elpasolite Rb2NaAlF6 (Fm-3m)
functional: r²SCAN
number of electrons in occupied 4p states per Rb atom: 5.9
occupied Rb 4p band center relative to the valence band maximum: -6.51 eV
number of electrons in occupied 3p states per Al atom: 0.5
occupied Al 3p band center relative to the valence band maximum: -2.75 eV
number of electrons in occupied 2p states per F atom: 5.8
occupied F 2p band center relative to the valence band maximum: -1.22 eV

La<sub>3</sub>PdO (Pnma)
functional: r²SCAN
spectral width of the hyperbolic regime: 0.00 eV
average interband ε₂ between 800 and 2500 nm: 39

La2SF4 (P42/mnm)
functional: r²SCAN
electron mass m* in the basal (ab) plane: 6.2 m_0
electron effective mass along c: 1.4 m_0

Ti<sub>6</sub>C<sub>3</sub>ON<sub>2</sub> (C2/m)
functional: r²SCAN
imaginary part of the interband dielectric function at 3 eV: 9.7
imaginary part of the interband dielectric function at 5 eV: 9.2